Simulation summary

When dissolved Mn in Ru2Al3 in I4/mmm, #139 (Δμ_i ≤ 0 and vacancy E_f ≥ 0 as the only bounds on the rich limits, no limits from other compounds) is calculated with optB86b-vdW on r2SCAN geometries (remark: the same calculation in r2SCAN missed its lab check; this route is in doubt), the equilibrium activation energy of diffusion by Ru vacancies, from its most stable site (Ru-rich) is 6.47 eV, the equilibrium activation energy of diffusion by Al vacancies, from its most stable site (Ru-rich) is 2.67 eV, the equilibrium activation energy of diffusion by Ru vacancies, from its most stable site (Al-rich) is 3.77 eV and the equilibrium activation energy of diffusion by Al vacancies, from its most stable site (Al-rich) is 5.55 eV.
We ran PBEsol on r2SCAN geometries on dissolved Ti in RuSi in Pm-3m, #221 (Δμ_i ≤ 0 and vacancy E_f ≥ 0 as the only bounds on the rich limits, no limits from other compounds) (remark: the same calculation in r2SCAN missed its lab check; this route is in doubt) and found that its equilibrium activation energy of diffusion by Ru vacancies, from its most stable site (Ru-rich) is 7.31 eV and its equilibrium activation energy of diffusion by Ru vacancies, from its most stable site (Si-rich) is 4.55 eV.